Within PET-OMat-S (machine-learned potential), In7Sn2 [P-31m] (+1.6% biaxial strain in the (11-20) plane, other dimensions held) is found to have a lowest optical phonon frequency at Γ (imaginary shown as negative) of 16.61 cm⁻¹.

Within HSE06 hybrid DFT, CaY₂InN [P4/mmm, tetragonal] is found to have a lowest optical phonon frequency at Γ (imaginary shown as negative) of 107.1 cm⁻¹.

Within DFT-LDA, Ag₂Ga₂SSe₃ [C2, monoclinic] is found to have a lowest optical phonon frequency at Γ (imaginary shown as negative) of 35.58 cm⁻¹.

Within HISS, Ag₂AuIn [P4/mmm, tetragonal] is found to have a lowest optical phonon frequency at Γ (imaginary shown as negative) of 75.53 cm⁻¹.

Within PET-OMat-S (machine-learned potential), Ba2In6BiSb [Amm2] is found to have a lowest optical phonon frequency at Γ (imaginary shown as negative) of 24.89 cm⁻¹.

PbCdBr₂I₂ [C2/m, monoclinic] was studied in HSE06+D3(BJ), where its lowest optical phonon frequency at Γ (imaginary shown as negative) equals 31.69 cm⁻¹.

Within DFT (PBEsol), In2Al5As5Sb2 [R3m] is found to have a lowest optical phonon frequency at Γ (imaginary shown as negative) of 27.84 cm⁻¹, an isotropic average of the lattice thermal conductivity tensor at 300 K of 13.91 W/(m·K), a phonon thermal conductivity κ_ph in the plane normal to c at 300 K of 16.35 W/(m·K), a lattice thermal conductivity κ_L along c at 300 K of 9.051 W/(m·K) and an average κ_L at 300 K (isotopically pure) of 13.97 W/(m·K).

InGaAl2O6 [R-3] was studied in PET-OMAD-S (machine-learned potential), where its lowest optical phonon frequency at Γ (imaginary shown as negative) equals 118.6 cm⁻¹, its isotropic average of the lattice thermal conductivity tensor at 300 K equals 8.568 W/(m·K), its phonon thermal conductivity κ_ph in the plane normal to c at 300 K equals 9.337 W/(m·K), its lattice thermal conductivity κ_L along c at 300 K equals 7.030 W/(m·K) and its average κ_L at 300 K (isotopically pure) equals 8.590 W/(m·K).

Within r2SCAN meta-GGA, AgBC₄N₄ [P4̄3m, cubic] (+2.25% [111] uniaxial strain) is found to have a lowest optical phonon frequency at Γ (imaginary shown as negative) of 37.16 cm⁻¹, a mean electronic dielectric constant ε_∞ of 2.432, a mean long-wavelength refractive index of 1.560 and an optical birefringence (extraordinary minus ordinary) of 0.019.

Ag₇Sn [Fm3̄m, cubic] (ε_biax = +1% in the (111) plane) was studied in GFN1-xTB (tight binding), where its lowest optical phonon frequency at Γ (imaginary shown as negative) equals 65.28 cm⁻¹.

Within r2SCAN meta-GGA, CsHO [Cmc2₁, orthorhombic] (under biaxial strain of +3% in the (001) plane, other dimensions fixed) is found to have a lowest optical phonon frequency at Γ (imaginary shown as negative) of 44.91 cm⁻¹, a mean electronic dielectric constant ε_∞ of 2.671 and a mean long-wavelength refractive index of 1.634.

Within DFT-LDA, AlVO₄ [F4̄3m, cubic] (under biaxial strain of +2% in the (001) plane, other dimensions fixed) is found to have a lowest optical phonon frequency at Γ (imaginary shown as negative) of 98.87 cm⁻¹.